{"compound": "reaction of NbF5 with PH3 to form Nb(PH2)F4 and HF in the gas phase", "method": "ωB97X-D3(BJ)", "distance between the newly bonded Nb and P atoms in the first product [Å]": 2.48, "MBO of the newly formed Nb–P bond in product 1": 1.12, "Nb Hirshfeld charge (first product) [e]": 0.99, "newly formed H–F bond distance in product 2 [Å]": 0.93, "Mayer bond order of the new H-F bond in the second product": 0.97}